When La<sub>4</sub>Th (R-3m, #166) is calculated with r2SCAN+rVV10, the volume is 35 Å³/atom.

When OsGa<sub>2</sub>Sn (P4<sub>2</sub>/mnm, #136) is calculated with PBEsol, from the Fermi surface, the mean plasma frequency is 0.99 eV.

We ran r2SCAN, averaged at 300 K on InSnSeBr (P4/nmm, #129) and found that its mean hole mass is 0.59 mₑ.

We ran GGA-PBEsol on BaPd<sub>2</sub>Al<sub>2</sub> (I4/mmm, #139) (wavelength: 633, thickness: 10) and found that its yellowness b* is 27, its chroma C* is 27, its share of sunlight that a flat surface absorbs is 29 %, its transmittance of daylight through a film 10 nm thick is 50 %, its width of the hyperbolic range of photon energy is 0.00 eV and its contrast of the reflectance between polarisations at 633 nm is 11 points.

We ran r2SCAN with independent particles and HSE06's gap on Ba<sub>15</sub>Be<sub>4</sub>O<sub>12</sub>Te<sub>7</sub> (R-3m, #166) and found that its absorption coefficient at 589 nm is 0.00 per μm.

When gamma-TiH (P4<sub>2</sub>/mmc, #131) is calculated with isotropic Eliashberg theory in r2SCAN, the superconducting temperature by isotropic Eliashberg theory in r2SCAN is 0.0 K.

We ran vdW-DF3-opt2 on KF<sub>5</sub> (Fmm2, #42) and found that its density is 2.54 g/cm³.

When Ba<sub>2</sub>Bi<sub>4</sub>GeS<sub>10</sub> (P4<sub>2</sub>/mbc, #135) is calculated with HSE, the computed band gap is 2.1 eV.